DFT results

The (10-11) surface of AgAl in R-3m (10.2 Å film) was studied in PW91 (remark: doubtful), where its density of states within about 0.2 eV of the Fermi level equals 0.293 states/eV per atom.

Within DFT-PBE, a (0 0 1) slab of LuNi₄P₂ in P4₂/mnm (3.5 Å thick film) (remark: doubtful) is found to have a density of states within about 0.2 eV of the Fermi level of 0.769 states/eV per atom.